GeO2 on Ge(001), Ge atom (bonded to 2 O at 1.76 to 1.98 Å and 2 Ge at 2.42 to 2.45 Å; 2.4 Å from the defect's centre; 1.0 Å into the Ge from the interface) at interstitial H (charge +1; 1.0 Å into the amorphous GeO2 from the interface) in a stack
functional: PBEsol ΔSCF on HSE06 geometries
remark: atoms' shifts narrowly missed their lab check; one small model of the interface
BE(Ge 2p) − mean BE(Ge 2p inside defect-free Ge): 1.30 eV
Ge 2p binding energy shift due to initial-state effects, relative to the line averaged over the germanium interior before the defect is introduced: 0.80 eV
Ge 2p BE shift due to core-hole screening, relative to the mean line inside the Ge in the absence of the defect: 0.50 eV